Q: What does SevenNet-0 (machine-learned potential) give for corundum-type In2O3?
A: The min. optical phonon freq. at Γ (imag. as negative) is 114.1 1/cm.

Task: estimate the PBE+D3(BJ) result for ZnPbO3 (space group C2/m).
Answer: formation energy from the elements -1.08 eV atom⁻¹

Q: What does PBE+D3(BJ) give for SnMgO2 (space group Pm) (at a pressure of 16 GPa)?
A: The volume is 12.7 Å3/atom.

Task: estimate the PBEsol result for SnGe2N4 (space group Imma) (-2% biaxial strain in the (001) plane).
Answer: volume 10.8 Å3/atom

Task: estimate the PBEsol result for Pd2Ni6GeSi7 (space group Pm) (uniaxial [010] strain of -0.75%).
Answer: longest Ni bond length in the first coordination shell 2.839 Å and average transverse strain 0.289 %

Task: estimate the WC result for RbTlTe2 (space group P63/mmc).
Answer: min. optical phonon freq. at Γ (imag. as negative) 23.00 1/cm

Task: estimate the LDA result for WMo2Al (space group Ama2) (+2.4% uniaxial strain along [001]).
Answer: density of states N(E) averaged over approximately EF ± 0.2 eV 0.448 states/eV per atom

Q: What does PBE give for InBAsSb (space group Pmm2)?
A: The volume is 23.6 Å3/atom.